Computed values

harmonic transition-state theory on r²SCAN+rVV10//rev-vdW-DF2 gives CH3OH(ad) → CH2OH(ad) + H(ad) on Cp/Rh(111) (Cp precoverage 1.9 × 10¹⁴ cm⁻²) (supercell area of 1.57 nm²) (remark: the same calculation in rev-vdW-DF2 missed its lab check on clean surfaces' barriers; the slab's lower magnetic state isn't used) a log10 of the forward rate coefficient in s⁻¹ at 200 °C of 6.9, a log10 of the forward rate coefficient in s⁻¹ at 300 °C of 7.7, a log10 of the forward rate coefficient in s⁻¹ at 400 °C of 8.4 and a log10(k_rev/s⁻¹) at 300 °C, per site at unit coverages of 6.3.
harmonic transition-state theory on RPBE//rev-vdW-DF2 gives the reaction CH3CHCH2N(CH3)CH3* → CH3CHCHN(CH3)CH3* + H* on Al/Cu-terminated θ-CuAl2(101) a log10 of the forward rate coefficient in s⁻¹ at 200 °C of 6.3, a log10 of the forward rate coefficient in s⁻¹ at 300 °C of 7.7, a log10 of the forward rate coefficient in s⁻¹ at 400 °C of 8.8 and a log10(k_rev/s⁻¹) at 300 °C, per site at unit coverages of 7.0.
harmonic transition-state theory on RPBE//rev-vdW-DF2 predicts that dissociation of adsorbed Si3H8 into adsorbed SiH3SiH2 and SiH3 on the Si-terminated (112) surface of tetragonal WSi2 carrying 14.5 F atoms per nm² (supercell area of 1.24 nm²) (remark: the surface itself rearranges; the layer rearranges into a lower form than its reference; the layer has a lower arrangement that the search missed; counts from the reactant's rearranged layer; may include a further rebuilding of the surface; a lower path may have been missed; only an estimate, as no saddle converged; the reactant is unbound in this method, so this means little) has a log10 of the forward rate coefficient in s⁻¹ at 200 °C of -29.1, a log10 of the forward rate coefficient in s⁻¹ at 300 °C of -22.2 and a log10 of the forward rate coefficient in s⁻¹ at 400 °C of -17.4.
harmonic transition-state theory on RPBE//rev-vdW-DF2 predicts that the reaction Pt(CH2CHCH2)2* → Pt(CH2CHCH2)* + CH2CHCH2* on Si-terminated PtSi(011) (axes b < a < c) precovered with 3.8 CH2CHCH2 per nm² (1.58 nm² cell) (remark: the layer rearranges into a higher form than its reference, and a lower one may exist; no saddle, and the path may rise further; may be too fast, as any rise to the separated fragments isn't counted) has a log10 of the forward rate coefficient in s⁻¹ at 200 °C of 10.9, a log10 of the forward rate coefficient in s⁻¹ at 300 °C of 11.4 and a log10 of the forward rate coefficient in s⁻¹ at 400 °C of 11.7.
harmonic transition-state theory on r²SCAN+rVV10//rev-vdW-DF2 predicts that cleavage of hydrogen from surface-bound CH2CHNCH2, with CH2CHNCH and H both staying adsorbed, on NiAl(100) terminated by aluminum (remark: the same calculation in rev-vdW-DF2 missed its lab check on barriers) has a log10 of the forward rate coefficient in s⁻¹ at 200 °C of 3.2, a log10 of the forward rate coefficient in s⁻¹ at 300 °C of 4.9, a log10 of the forward rate coefficient in s⁻¹ at 400 °C of 6.2, a log10(k_rev/s⁻¹) at 300 °C, per site at unit coverages of 7.0 and a log10 of the reaction probability per incident gas molecule at 300 °C of 0.0.
harmonic transition-state theory on rev-vdW-DF2 gives TiBr4* → TiBr3* + Br* over Al-terminated Al3Ti(110) in the presence of 7.1 CH3 per nm² (supercell area of 1.4 nm²) (remark: this method missed its lab check on clean surfaces' barriers; an adsorbed state may be short-lived; the layer has a lower arrangement that the search missed; the search may have missed a lower arrangement of the layer; the layer is metastable; getting through the layer probably has a higher barrier; may be too fast, as any rise to the separated fragments isn't counted) a log10 of the forward rate coefficient in s⁻¹ at 200 °C of -0.7, a log10 of the forward rate coefficient in s⁻¹ at 300 °C of 1.4 and a log10 of the forward rate coefficient in s⁻¹ at 400 °C of 2.9.
harmonic transition-state theory on RPBE//rev-vdW-DF2 predicts that the reaction IrO(CH2CHCH2)* → IrO* + CH2CHCH2* on Ir(100) (remark: DFT didn't follow the whole path) has a log10 of the forward rate coefficient in s⁻¹ at 200 °C of 0.2, a log10 of the forward rate coefficient in s⁻¹ at 300 °C of 2.3, a log10 of the forward rate coefficient in s⁻¹ at 400 °C of 3.8 and a log10(k_rev/s⁻¹) at 300 °C, per site at unit coverages of -8.1.
harmonic transition-state theory on RPBE//rev-vdW-DF2 gives the reaction TiCp2* → Ti(cyclo[CCHCHCHCH])(Cp)* + H* on Si-terminated TiSi(210) (axes b < c < a) (remark: the surface itself rearranges) a log10 of the forward rate coefficient in s⁻¹ at 200 °C of 11.8, a log10 of the forward rate coefficient in s⁻¹ at 300 °C of 12.2 and a log10 of the forward rate coefficient in s⁻¹ at 400 °C of 12.5.